[r2SCAN+D3(BJ)-ATM] alpha-dimagnesium tricarbide: mean clamped-ion dielectric constant = 5.150, orientationally averaged refractive index in the long-wavelength limit = 2.269
[LDA] BeMgSi2As4 (I-4) (remark: doubtful): mean clamped-ion dielectric constant = 10.99, orientationally averaged refractive index in the long-wavelength limit = 3.316
[r2SCAN] ordered Ga1.5Al0.5O3 (R-3): mean clamped-ion dielectric constant = 3.729, orientationally averaged refractive index in the long-wavelength limit = 1.931, ne − no = -0.029
[PBEsol] IrSnSe (iridium tin selenide) (P2_1/c) (remark: doubtful): mean clamped-ion dielectric constant = 21.01, orientationally averaged refractive index in the long-wavelength limit = 4.583
[r2SCAN] Bi3SbGe2O10 (P1): mean clamped-ion dielectric constant = 4.731, orientationally averaged refractive index in the long-wavelength limit = 2.175
[PBEsol] BeZnS2 (beryllium zinc sulfide) (Cm): mean clamped-ion dielectric constant = 5.769, orientationally averaged refractive index in the long-wavelength limit = 2.402
[r2SCAN+D3(BJ)] ordered K0.5Na0.5ZnP (P4mm) (remark: doubtful): mean clamped-ion dielectric constant = 7.481, orientationally averaged refractive index in the long-wavelength limit = 2.735
[PBEsol] CuLaBaS2Te (Cmcm) (remark: doubtful): mean clamped-ion dielectric constant = 6.901, orientationally averaged refractive index in the long-wavelength limit = 2.627